| formula | symmetry | method | result |
|---|---|---|---|
| rhombohedral Th2Co17 | - | DFT (r2SCAN) | near-Fermi-level density of states (DOS, window half-width ≈ 0.4 eV) 0.971 states/eV per atom; degree of spin polarisation around EF -66.14 %; largest on-site spin moment 1.877 μ_B |
| MnFe3N | P4/mmm | DFT-PBEsol | volume 10.4 Å3/atom |
| PtCoSi4 | #123 | DFT-PBE | near-Fermi-level density of states (DOS, window half-width ≈ 0.2 eV) 0.218 states/eV per atom |
| Pd3Pt2NiSi3 | #6 | WC | near-Fermi-level density of states (DOS, window half-width ≈ 0.2 eV) 0.212 states/eV per atom |